Computed values

rSCAN gives a neutral vacancy on the lead sublattice (V(Pb)) (site 2 of 2) in Pb3MgI8 [P2/m, monoclinic] (24-site supercell, all Δμ = 0 relative to the elemental phases) (remark: doubtful: it includes the strain energy of another functional's geometry) a defect formation energy of 3.58 eV.
rVV10 gives a neutral Mo vacancy in MoWTe4 [P-1] (24-atom cell) a mean outward shift of the defect site's first shell of neighbours of -0.064 Å and a largest shift of a host atom of 0.224 Å.
DFT (r2SCAN) predicts that the (100) facet of Ni2MgP [Pnma, orthorhombic] (16.0 Å thick film) has a calculated band gap of 0.00 eV.
DFT (PBEsol) gives the (11-20) facet of hexagonal MoP (9.6 Å thick film) a surface energy of 2.73 J/m2.